| Compound | Case | Theory | Remark | ΔE_B(O 1s, initial state) with respect to the pristine-film O average [eV] | Initial-state chemical shift of the O 1s XPS binding energy from the same atom's defect-free value [eV] |
|---|---|---|---|---|---|
| non-crystalline InGaZnO4 | O atom (bonded to 1 In, 2 Ga and 1 Zn; 2.85 Å from the defect) at an O vacancy (charge 0; the missing O was bonded to 2 Ga and 1 Zn; nearest metals Ga at 1.4 Å, Ga at 1.5 Å, Zn at 2.8 Å, In at 2.9 Å and In at 3.4 Å) | r2SCAN | not checked against measurements; a learned potential made the glass; includes a lasting rearrangement of the glass; with the core hole its sign may differ | 0.12 | -0.22 |